amorphous phase of In-Ga-Zn-O with 4:1:1 cation stoichiometry, O atom (bonded to 3 In and 1 Zn; 2.49 Å from the defect) at an O vacancy with one H 4.2 Å away (charge -1; as H on metal; the missing O was bonded to 1 In and 2 Ga; the metals nearest to the vacant site are Zn at 1.7 Å, In at 1.8 Å, In at 2.3 Å, In at 2.4 Å and Ga at 3.5 Å) by HSE06 on r2SCAN geometries (remark: such values missed their lab check; a learned potential made the glass; metals trap two of the electrons, and in HSE06 such forms are almost never as stable as charge +1) -> ¹⁷O quadrupole coupling constant (C_Q) 1.84 MHz
In-Ga-O in the amorphous phase (In:Ga at. ratio 1:1), H atom (neighbours Ga at 1.74 Å (which has 4 O), In at 1.91 Å (5 O); nearest O at 2.36 and 2.38 Å) at interstitial H (charge -1; as H on metal; nearest metals Ga at 1.7 Å, In at 1.9 Å, Ga at 2.9 Å, Ga at 3.0 Å and In at 3.5 Å) by r2SCAN meta-GGA (remark: such values missed their lab check, which had only other elements; a learned potential made the glass; usually not the lowest form at this charge) -> NQCC C_Q for ²H 0.042 MHz, EFG asymmetry parameter η 0.70
rhodium silicide in Pnma, Sn incorporated on the Rh sublattice (SnRh), element-rich limits at μ$_{i}$ = μ$_{i}$(pure element) or where a vacancy formation energy reaches zero, other compounds neglected by RPBE on r2SCAN geometries (remark: not checked against measurements) -> dissolution energy of Sn from bulk Sn (Rh-rich) 3.28 eV, dissolution energy of Sn from bulk Sn (Si-rich) 1.70 eV
single P atom on free-standing monolayer 1H-WS$_{2}$ with two S vacancies, one per face, as close together as possible by HSE06-D3(BJ) on r2SCAN+rVV10 geometries (remark: r2SCAN+rVV10 missed the one such barrier measured; bonds of the sheet break open; only between two bound sites, not for getting free; leaving the opening costs more; partly strain, at r2SCAN+rVV10's lattice constant) -> ΔE‡ for passage through the sheet (from the landing site) 2.36 eV
diamond (carbon), Li on a lattice site (LiC), spin state with total moment 2 μB for defect charge +1 and 3 μB for defect charge 0 by DD-r2SCAN (remark: the spin is unsure; such values missed their lab check) -> Franck–Condon shift d$_{FC}$ in charge state +1, from the geometry of charge state 0 0.16 eV, Huang–Rhys factor on the q = +1 potential energy surface, starting from the q = 0 structure 4.8, ħω_eff, charge state q = +1, along the +1/0 configuration coordinate 35 meV, Franck–Condon shift d$_{FC}$ in charge state 0, from the geometry of charge state +1 0.33 eV, Huang–Rhys factor on the q = 0 potential energy surface, starting from the q = +1 structure 4.7, ħω_eff, charge state q = 0, along the +1/0 configuration coordinate 70 meV
hydroxylated monoclinic ZrO2(-111), with 4.5 bridging OH per nm², C atom (bonded to H and 2 C; one of 4 alike) of intact adsorbed HfCp2Cl2, coverage 0.75 per nm² by PBEsol ΔSCF on r2SCAN+rVV10 geometries (remark: its lab check passed, but had no case like this; partly dissociated, with a bond stretched by over 18%; at best metastable, as a reacted form is lower; a bond of the surface opens) -> E$_{B}$(C 1s) (adsorbate-free surface E$_{vac}$ = 0, calibrated to one experimental line) 288.30 eV
Ba-substituted Ruddlesden-Popper Sr$_{5}$Ti$_{4}$O$_{13}$ (4 Ba on Sr sites per 2 f.u.), lowest arrangement found, stress-free, space group Fmm2, the ideal Ruddlesden-Popper cell's axes a ≤ b by DFT-LDA (remark: not checked against measurements) -> a 3.895 Å, b 3.895 Å, unit cell parameter c 35.764 Å, cell volume per formula unit 271.29 Å³, average bond angle at the anions bridging octahedra 178.4 degrees
Ga-Zn-O in the amorphous phase (Ga:Zn at. ratio 1:1), H atom (neighbours Zn at 1.58 Å (which has 3 O), Ga at 1.79 Å (4 O); nearest O at 2.34 and 2.59 Å) at an O vacancy holding one H (charge 0; as H on metal; the missing O was bonded to 1 Ga and 3 Zn; nearest metals Zn at 1.8 Å, Ga at 1.9 Å, Zn at 1.9 Å, Zn at 2.0 Å and Zn at 3.7 Å) by r2SCAN meta-GGA (remark: a learned potential made the glass; it may ionize in a larger cell; this form is never the stable one in HSE06) -> s-projected atomic spin population (PAW sphere) 0.024 electrons
16-formula-unit rock-salt MgO supercell with 2 Sc_Mg and 1 V_Mg, lowest arrangement found, stress-free, space group Fmm2, pseudocubic axes a ≤ b ≤ c by r2SCAN+rVV10 (remark: not checked against measurements) -> a 4.216 Å, b 4.216 Å, unit cell parameter c 4.246 Å, cell volume per formula unit 18.86 Å³, largest cell-angle deviation Δθ$_{max}$ from 90° 0.1 degrees
amorphous phase of In-Ga-Zn-O with 3:1:1 cation stoichiometry, O atom (bonded to 2 In and 1 Zn at 1.88 to 2.13 Å), sample 8, generated by quenching, no defect introduced by HSE06 on r2SCAN geometries (remark: such values missed their lab check; a learned potential made the glass) -> ¹⁷O quadrupole coupling constant (C_Q) 4.72 MHz
β-Si$_{3}$N$_{4}$(0001) with NH$_{2}$ and NH coverages of 6.0 and 6.0 nm⁻², band of the N-C stretch of CH3 bonded to N (mixed with the N-C stretch of CH2 bonded to C and N; C-C stretch of CH3 bonded to C; the highest in wavenumber of 3 such; one mode per cell) at the reacting site after the step N-H* + Hf(NEtMe)4 → N-Hf(NEtMe)3* + HNEtMe, 1.5 nm² supercell by rev-vdW-DF2 (remark: not checked against measurements; the product may have lower forms) -> IR intensity per cell from the dynamic dipole normal to the surface 1.3 km/mol
hydroxylated anatase TiO2(001), with 4.7 terminal OH per nm², O atom (bonded to H and C; donating an H bond to O) of intact adsorbed EtCOOH, coverage 0.78 per nm² by r2SCAN+rVV10 (remark: the real surface's full reconstruction is left out) -> oxygen–hydrogen bond length 1.10 Å, oxygen–carbon bond length 1.27 Å, r(H···O) as hydrogen-bond donor 1.34 Å, height h above the top non-H atom of the adsorbate-free slab 1.6 Å
dissociation of HfF$_{2}$* into HfF* and F* on the Si-terminated HfSi(210) surface (lattice parameters b < c < a) by rev-vdW-DF2 (remark: this method missed its lab check; the barrier may be too low, as DFT didn't follow the whole path) -> intrinsic activation energy of the surface step, from the adsorbed reactant 1.61 eV
pseudomorphic Si0.5Ge0.5 on Si(001), interstitial H (charge +1; 8.3 Å into the Si0.5Ge0.5 from the interface; nearest its centre are H at 0.0 Å, Si at 1.6 Å and Ge at 1.7 Å) in a stack by PBEsol on HSE06 geometries (remark: atoms' shifts narrowly missed their lab check; one small model of the interface) -> initial-state Si 2p BE with the defect minus that without it, for one atom 3.4 Å from the defect center 0.33 eV, defect-induced initial-state Ge 2p binding-energy shift averaged over 2 atoms 3.7 Å from the defect center 0.23 eV, initial-state Si 2p BE with the defect minus that without it, for one atom 3.8 Å from the defect center 0.25 eV, initial-state Ge 2p BE with the defect minus that without it, for one atom 3.9 Å from the defect center 0.23 eV, initial-state Si 2p BE with the defect minus that without it, for one atom 4.0 Å from the defect center 0.24 eV, initial-state Si 2p BE with the defect minus that without it, for one atom 4.1 Å from the defect center 0.23 eV
HfF4(100), ligand transfer F* + Zn(C2H5)2 → C2H5* + ZnF(C2H5), which hands C2H5 to a top Hf atom (originally bonded to 6 F), 1.52 nm² cell by r2SCAN+rVV10 -> carbon-hafnium distance in the transition-state geometry, for the bond that forms 2.30 Å, zinc-fluorine distance in the transition-state geometry, for the bond that forms 2.01 Å, Zn-C separation at the saddle point (bond broken in the reaction) 2.38 Å, F-Hf separation at the saddle point (bond broken in the reaction) 2.00 Å, minimum possible magnitude of the TS imaginary frequency 25 1/cm
V_O+H near the SiO$_{2}$/4H-SiC polar-face interfaces, 0.7 Å into the amorphous SiO$_{2}$ from interface 2, the C face (000-1) of 4H-SiC against SiO$_{2}$ by r2SCAN meta-GGA (remark: one site in one model; not checked against measurements) -> dissociation energy to interstitial H 7.0 Å inside the 4H-SiC, Fermi level at the top of the 4H-SiC valence band 2.04 eV, binding energy (positive if bound) relative to interstitial H 7.0 Å into the 4H-SiC, Fermi level at mid-gap of 4H-SiC 2.40 eV, E$_{bind}$(H) w.r.t. H_i 7.0 Å into 4H-SiC, positive if bound, E$_{F}$ at CBM(4H-SiC) 1.61 eV